compound	case	method	remark	quadrupole coupling C_Q of ¹⁷O [MHz]
low-density a-InGaZnO4 model with ρ = 5.24 g·cm⁻³	O atom (bonded to 2 Ga and 1 Zn at 1.84 to 1.95 Å), quenched structure 3, no defects	r2SCAN with semicore states	such values missed their lab check; a learned potential made the glass	5.53